Formula & Symmetry & Case & Theory & Remark & Result \\
\hline
tetragonal LaCr$_2$Si$_2$C & P4/mmm, tetragonal & Mn$_{Cr}$, 1 out of 8 & hybrid DFT (HSE06) & doubtful & substitution energy E$_{sub}$ -3.95 eV \\
tetragonal GaSnBi & I4mm, tetragonal & (110) surface plane, 12.2-Å-thick slab & WC & doubtful & density of states N(E) averaged over approximately E$_F$ ± 0.2 eV 0.430 states/eV per atom \\
Fe2Pt2PdNi3 & P4mm & neutral Ni vacancy (next to 4 Fe, 4 Ni and 4 Pt), 32-atom cell, from the pure elements & DFT-PBEsol & - & defect formation energy 1.78 eV \\
triclinic YNiZn$_{11}$ & P$\bar{1}$, triclinic & neutral V$_{Zn}$ (next to 2 Ni and 8 Zn), 26-atom simulation cell, with respect to the elemental phases & hybrid DFT (HSE06) & doubtful: it includes the strain energy of another functional's geometry & defect formation energy 1.15 eV \\
orthorhombic LaZn$_2$GaGe & Imm2, orthorhombic & (010) surface plane, 4.3-Å-thick slab & DFT-PBEsol & - & density of states N(E) averaged over approximately E$_F$ ± 0.2 eV 0.955 states/eV per atom \\
monoclinic AgIn$_2$Te$_3$I & Cm, monoclinic & (010) surface plane, 11.1-Å-thick slab & sX-LDA & - & electron affinity χ 4.52 eV \\
orthorhombic Fe$_2$NiTe$_2$ & Ibam, orthorhombic & 2D form, 1-layer-thick film & r2SCAN+D3(BJ) & - & density of states N(E) averaged over approximately E$_F$ ± 0.2 eV 0.586 states/eV per atom; spin polarization near the Fermi level -28.05 %; maximum atom-resolved spin moment 3.121 μ_B \\
trigonal HgGeS & P3m1, trigonal & (11$\bar{2}$0) surface plane, 5.3-Å-thick slab & hybrid DFT (HSE06) & - & VBM depth below vacuum 5.71 eV \\
orthorhombic SrPtAuAl$_5$ & Imm2, orthorhombic & (100) surface plane, 8.2-Å-thick slab & hybrid DFT (HSE06) & doubtful & density of states N(E) averaged over approximately E$_F$ ± 0.2 eV 0.435 states/eV per atom \\
trigonal MgCd$_3$Se$_2$Te$_2$ & P3m1, trigonal & neutral Te$_{i}$, 48-atom simulation cell, with respect to the elemental phases & optPBE-vdW & doubtful: it includes the strain energy of another functional's geometry & defect formation energy 1.62 eV \\
HgP2 & Pna21 & (100) surface, 19.6 Å film & hybrid DFT (HSE06) & - & average distance from each atom to its closest neighbor 2.285 angstrom; distance between the top and bottom atomic planes of the slab 17.53 angstrom; separation of the closest pair of atoms 2.169 angstrom \\
hexagonal Ti$_4$GaC$_2$As & P$\bar{6}$m2, hexagonal & (11$\bar{2}$0) surface plane, 6.2-Å-thick slab & SevenNet-0 (machine-learned potential) & - & γ$_{surf}$ 1.88 J/m2 \\